Simulation summary

compound; symmetry; system; functional; remark; result
the aqueous cleavage of the Ta-N bond of TaO(OH)2-NHTaO(OH)2 (a cluster model of the oxidised surface of a nitride of Ta) by HF; -; 3 further explicit waters, etchant at 1 mol/L, a path on which the metal first binds the new group; PBE0-D3(BJ)/SMD//B3LYP-D4; "this method missed its lab check; the change with temperature is unreliable; the metal has fewer neighbors than in many solids, so may react far more easily than its film; the metal may hold too few waters; ωB97M-V's barriers on metals are below measured ones; forms with a further bridge, which can be much lower, were left out"; common logarithm of the transition-state theory (TST) rate per bond per second in 1 molar etchant at 80 °C 6.0
diamond-cubic Ge; Fd-3m; As on Ge's site next to a vacancy of Ge, at the measured lattice, charge 0, spin 1/2, about Cs symmetry, nucleus: Ge with 4 Ge at 2.44 to 2.49 Å, 5.85 Å from the atom with the most spin, mean of 2 alike; DD-PBE0 on HSE06 geometries; "probably depends on the cell's size; sensitive to the k-mesh"; spin-up minus spin-down electron count in the atom's Voronoi cell 0.033 electrons
Ta2C; P-3m1, #164; vacancy-mediated migration of Rh, on Ta's site, paired with a vacancy of Ta, rich limits set by the pure elements or spontaneous vacancies, ignoring other compounds; optB86b-vdW on r²SCAN geometries; "the same calculation in r2SCAN missed its lab check; diffusion in real samples may be far faster"; "activation energy of diffusion with equilibrium vacancies, Ta-rich 8.01 eV; activation energy of diffusion with equilibrium vacancies, C-rich 7.02 eV"
zincblende SiGe; -; Fe dopant on a Si site (FeSi), an ordered alloy, charge 0, spin 2, about C3v symmetry; DD-PBE0 on HSE06 geometries; -; "total net spin on iron atoms 3.44 electrons; total net spin on germanium atoms 0.31 electrons; total net spin on silicon atoms 0.25 electrons"
reaction 3 Ni(iPr-amd)2(g) + AlCl3(g) + 3/2 H2(g) → Ni3Al(s) + 3 HiPr-amd(g) + 3 CH3CHCH2(g) + 3 CH3CCH(g) + 3 CH3CN(g) + 3 HCl(g) + 3 NH3(g); -; HiPr-amd: N,N'-diisopropylacetamidine, iPr-amd: N,N'-diisopropylacetamidinate; rev-vdW-DF2; this method missed its lab check, putting depositions too far uphill; "E_elec(products) − E_elec(reactants) 9.57 eV; Gibbs reaction energy at 200 °C, all gases at 1 bar each -1.87 eV; Gibbs reaction energy at 300 °C, all gases at 1 bar each -4.05 eV; Gibbs reaction energy at 400 °C, all gases at 1 bar each -6.20 eV"
the gas-phase dissociation Co(acac)(C4H6) → Co(C4H6) + acac; -; acac: acetylacetonato, ligand: butadiene; ωB97M-V//ωB97X-D3(BJ); "not checked against measurements; spin-contaminated; a ground state's spin is unsure"; energy required to break the bond at T = 0 K 4.45 eV
Nb-substituted Hf site in an a-HfO2 stack with TiN(001) electrodes on both sides and 5.2 more O per square nanometre; -; 2.6 Å from the electrode's outer plane at interface 1, at a site bonded to 1 N + 7 O, 8.6×10¹³ per cm²; HSE06; "one site in one model; only its sign was checked against measurements"; shift in electron barrier height (positive if the EWF increases) -0.17 eV
sphalerite ZnTe; -; Zn vacancy (VZn), net spin 0 μB at charge 0 and 1 μB at charge -1; DD-r²SCAN; "the spin is unsure; one vibration describes it poorly; from an extrapolated curve; such values missed their lab check"; Huang–Rhys factor in charge state 0, starting from the geometry of charge state -1 56
the reaction Al(dmap)Cl2* → Al(dmap)Cl* + Cl* on Al/Cu-terminated η2-CuAl(001) (axes b < c < a); -; dmap: 1-dimethylamino-2-propoxide; optB88-vdW//rev-vdW-DF2; this method puts whole depositions too far uphill; reaction energy for separately adsorbed reactants and products -0.25 eV
surface step Si3H8* + Br* → SiH3SiH2SiH2* + HBr* on the Si-terminated (112) surface of tetragonal WSi2 with 6.4 pre-adsorbed Br per nm²; -; 1.24 nm² cell; r²SCAN+rVV10//rev-vdW-DF2; "the same calculation in rev-vdW-DF2 missed its lab check on clean surfaces' barriers; the surface itself rearranges; the layer rearranges into a higher form than its reference, and a lower one may exist; the layer has a lower arrangement that the search missed; the barrier may be too high, as the path starts above the reactants' lowest state"; activation energy Ea (reference: reactants adsorbed separately) 2.49 eV
monoclinic ZrO2; P21/c; N on O's site next to Ti on Zr's site, charge +2, spin 1/2, on the O site with 3 Zr at a mean 2.09 Å, about C1 symmetry, nucleus: Zr with 7 O at 2.02 to 2.29 Å, 3.07 Å from the atom with the most spin; HSE06; "hardly checked against measurements for such a metal; the isotropic part lacks core polarization"; axial hyperfine parameter b of ⁹¹Zr (defined by A∥ = a + 2b) -3.13 MHz
zinc-blende GaP; F-43m; Cd on Ga's site next to O on P's site, charge -2, Cs symmetry, local vibrational mode: the only one; PBEsol at r²SCAN's lattice; -; harmonic frequency calculated in the 64-atom host supercell with one k-point 535 cm-1
interstitial Pt solute atom in hydrogenated amorphous silicon carbonitride SiCN:H (39% H); -; charge +2, Fermi level at mid-gap, mean over cells' lowest sites; r²SCAN+rVV10 on r²SCAN geometries; "not checked against measurements; the glass is a bond-switching model; the glass settled further in some cells"; "dissolution energy relative to bulk Pt 3.76 eV; incorporation energy relative to an isolated Pt atom -2.35 eV"
NH2/NH-terminated β-Si3N4(0001) (6.0 NH2 nm⁻², 6.0 NH nm⁻²); -; loss peak (mostly the twist of CH2 bonded to C and N) in the infrared difference spectrum (after less before, reacting groups only, field normal to the surface, 20 cm-1 line width) of the step N-Hf(NH2)(NEtMe)2* + NH3 → N-Hf(NH2)2(NEtMe)* + HNEtMe (earlier: Hf(NEtMe)4 binds at N-H and loses NEtMe as HNEtMe, then NH3 replaces the grafted group's NEtMe with NH2, releasing HNEtMe), 1.5 nm² cell; r²SCAN+rVV10; "not checked against measurements; the product may have lower forms"; IR intensity loss per cell (equivalent single line of the same peak height) 5.6 km/mol
ligand redistribution Rh(CH2CHCH2)3(g) + TiCl4(g) → Rh(CH2CHCH2)2Cl(g) + Ti(CH2CHCH2)Cl3(g); -; -; transition-state theory with Eckart tunneling on PW6B95-D3(BJ)//ωB97X-D3(BJ); "not checked against measurements; part of the path wasn't followed, so the barrier may be higher; a lower saddle may exist"; "log10 of the high-pressure-limit rate constant (cm³ molecule⁻¹ s⁻¹) at 100 °C -23.1; log10 of the high-pressure-limit rate constant (cm³ molecule⁻¹ s⁻¹) at 200 °C -21.6; log10 of the high-pressure-limit rate constant (cm³ molecule⁻¹ s⁻¹) at 300 °C -20.6; log10 of the high-pressure-limit rate constant (cm³ molecule⁻¹ s⁻¹) at 400 °C -19.9"
wurtzite ZnO; P63mc; interstitial Mg, charge +2; HSE06; rough, as an atom is too loosely held to be harmonic; "on-site force constant of Mg along the softest direction 10.0 eV/Å²; on-site force constant of Mg along the intermediate principal axis 10.9 eV/Å²; on-site IFC of Mg (stiffest axis) 14.2 eV/Å²"
vdW bilayer of GaSe with zero twist angle and AbbA BccB stacking; -; at +2% biaxial strain, sites lettered from the bottom, anions in capitals; rev-vdW-DF2 in Quantum ESPRESSO on VASP's geometries; not checked against measurements; potential step (top vacuum minus bottom vacuum) -21.0 mV
reaction Mo((CH3)3CN)2Cl2* → Mo((CH3)3CN)2Cl* + Cl* on Mo(110) precovered with 5.7 CH3 per nm²; -; 1.75 nm² cell; harmonic transition-state theory on optB88-vdW//rev-vdW-DF2; "the same calculation in rev-vdW-DF2 missed its lab check on clean surfaces' barriers; a ligand has nearly left the adsorbed molecule; the saddle has no imaginary mode on a rigid slab; may be too fast, as any rise to the separated fragments isn't counted"; "log10 k_fwd (s⁻¹) at 200 °C 10.0; log10 k_fwd (s⁻¹) at 300 °C 10.4; log10 k_fwd (s⁻¹) at 400 °C 10.6"
non-crystalline In-Ga oxide of metal composition In:Ga = 1:5; -; "O atom (bonded to 1 In and 2 Ga; 3.79 Å from the defect) at interstitial H (charge -1; as H on metal; nearest metals Ga at 1.7 Å, In at 1.8 Å, Ga at 2.3 Å, In at 2.8 Å and Ga at 3.6 Å)"; r2SCAN; "not checked against measurements; a learned potential made the glass; usually not the lowest form at this charge; without the cell's charged background, about 0.2 eV higher per unit of positive charge; with the core hole its sign may differ"; "O 1s binding energy shift without final-state effects, relative to the O average in the defect-free film 0.10 eV; initial-state O 1s core-level binding energy shift relative to the same atom in the defect-free structure 0.19 eV"
amorphous In-Ga-Zn oxide (In:Ga:Zn = 4:1:1); -; "O atom (bonded to 4 In; 3.30 Å from the defect) at an O vacancy holding one H (charge -1; as H on metal; the missing O was bonded to 4 In; nearest metals In at 1.9 Å, In at 1.9 Å, In at 2.2 Å, In at 2.7 Å and In at 3.9 Å)"; r2SCAN; "not checked against measurements; a learned potential made the glass; it may ionize in a larger cell; metals trap two of the electrons, and in HSE06 such forms are almost never as stable as charge +1; without the cell's charged background, about 0.2 eV higher per unit of positive charge; with the core hole its sign may differ"; "O 1s binding energy shift without final-state effects, relative to the O average in the defect-free film -0.17 eV; initial-state O 1s core-level binding energy shift relative to the same atom in the defect-free structure -0.16 eV"
rutile TiO2; P42/mnm; Tc on Ti's site, net spin 2 μB at charge +1 and 3 μB at charge 0; HSE06; depends on the cell's size; "ε(+1/0) − Ev 1.45 eV; Ec − ε(+1/0) 1.97 eV"
bare monoclinic HfO2(001); -; "surface Hf atom (bonded to 6 O; 0.9 Å below the adsorbate-free surface's top heavy atom) beside intact adsorbed SiF4, coverage 0.95 per nm²"; r²SCAN ΔSCF on r²SCAN+rVV10 geometries; "its lab check passed, but had no case like this; the surface is metastable, as it has a lower form; at best metastable, as a reacted form is lower; a bond of the surface opens; less sure for a transition metal in a compound"; "hafnium 4f7/2 core-electron binding energy shift (ΔCEBE) from the same level in the substrate 0.12 eV; ΔBE_initial(Hf 4f7/2) vs. substrate peak -0.06 eV; final-state (screening) contribution to the Hf 4f7/2 binding energy shift from the substrate line 0.18 eV"
reaction IrCp(CO)2* → Ir(CO)2* + (Cp)* on Ir(100); -; -; harmonic transition-state theory on optB88-vdW//rev-vdW-DF2; "the same calculation in rev-vdW-DF2 missed its lab check on barriers; it probably has a faster way to split"; "log10 kb (s⁻¹ per site, unit coverages) at 300 °C 0.3; base-10 logarithm of the reactive sticking coefficient at 300 °C 0.0"
Mo3Al; Pm-3n, #223; vacancy-mediated migration of Os, on Mo's site, paired with a vacancy of Mo, rich limits set by the pure elements or spontaneous vacancies, ignoring other compounds; RPBE on r²SCAN geometries; "the same calculation in r2SCAN missed its lab check; an upper bound; diffusion in real samples may be far faster"; "activation energy of diffusion with equilibrium vacancies, Mo-rich 5.96 eV; activation energy of diffusion with equilibrium vacancies, Al-rich 5.65 eV"
a-InGaZnO (In:Ga:Zn = 2:3:1); -; Ga atom (bonded to 4 O at 1.81 to 1.91 Å), defect-free, quenched sample 3; HSE06 on r²SCAN geometries; "such values missed their lab check; a learned potential made the glass"; C_Q(⁷¹Ga) 9.3 MHz
Mn substituting for Ti at the coincidence interface of C54 TiSi2(001) with two sheets of graphene; -; one solute atom per 0.59 nm², matched at 1:4 surface cells, rotated by 0.1°, graphene strained by -2.8% and -3.4%, with a the shortest axis and c the longest; RPBE+D4; "the same calculation in r2SCAN missed its lab check; an idealized interface, with no sites tried inside the graphene; the fracture surfaces are metastable"; solute-induced change in the work of separation per solute atom in the Rice-Wang model, solute on the TiSi2 side after fracture (negative = embrittling) -0.07 eV
F-doped 2H-WS2 (P63/mmc) with 2.08% of S sites substituted (7.7×10²⁰ cm⁻³); -; bulk layered crystal, periodic array of neutral dopants, at the undoped r2SCAN+rVV10 lattice, site symmetry m, no spin-orbit coupling; LAK on r²SCAN+rVV10 geometries; "not checked against measurements; another form is close in energy, and other methods may prefer it"; "dopant-induced VB edge shift (host-core reference) -0.013 eV; retained spectral weight at the valence band maximum (VBM) 95 %; F character at the top of the valence band 0.4 %; valence band edge spin splitting (minority minus majority) 0.020 eV; ΔEC on doping (host-core aligned) -0.009 eV; band-unfolding weight of the CBM state 87 %"
non-crystalline Ga-Zn oxide of metal composition Ga:Zn = 2:1; -; "O atom (bonded to 3 Ga; 3.74 Å from the defect) at an O vacancy (charge 0; the missing O was bonded to 2 Ga and 1 Zn; nearest metals Ga at 1.6 Å, Zn at 1.8 Å, Ga at 2.3 Å, Ga at 2.5 Å and Zn at 3.4 Å)"; r2SCAN; "such values missed their lab check; a learned potential made the glass"; "¹⁷O QCC (C_Q) 5.85 MHz; quadrupolar asymmetry 0.30"
rock-salt AlN co-doped with 4.17 at.% Be and 4.17 at.% Ti (cation basis); -; stress-free, one quasi-random Al44Be2Ti2N48 cell; r²SCAN+rVV10; -; "CN_eff(Al) 6.0; average length of bonds to Al 2.017 Å; CN_eff(Ti) 5.8; average length of bonds to Ti 2.033 Å; CN_eff(Be) 3.3; average length of bonds to Be 1.800 Å"
Hf0.75Zr0.25O2:Ga (Pca2₁, 12.5% cation-site substitution, 3.12% of O sites vacant for charge balance); -; stress-free, one quasi-random Hf21Zr7Ga4O62 cell, single domain, axis 1 the long one and 3 along the polarization as counted from fluorite; HSE06; "not checked against measurements; the polar phase is strongly distorted"; "piezoelectric modulus d33 -2.1 pm/V; piezoelectric modulus d31 -4.9 pm/V; piezoelectric modulus d32 -1.7 pm/V; piezoelectric modulus d15 -4.2 pm/V; piezoelectric modulus d24 6.2 pm/V; d33,f (clamped film, along c) -3.63 pm/V"
Pca2_1 ZrO2 (100) slab in vacuum (6 cation layers); -; polar axis c, 1×2 cell, bare, doped with 1 Mg for Zr and 1 O vacancy per 51 Å² cell, dopants in the outermost cation layer; r²SCAN+rVV10; "this method missed its lab check; the doped film is only metastable; the doped film is only metastable with the dopants in the middle; includes a rearrangement of a face with the dopants in the middle"; Mg dopant segregation energy from the center of the film (negative favors segregation) -1.308 eV per Mg
Cu; Fm-3m, #225; Pt impurity on the (111) surface, unreconstructed, with the A step (close-packed, with a square microfacet), on the vicinal (557) surface with terraces 12.4 Å wide, one Pt per 7.6 Å of step, with Pt in place of a top-layer Cu atom in the terrace's middle; PBEsol; -; "height h above the ideal (unrelaxed) terrace 0.01 Å; closest Pt-Cu contact 2.54 Å"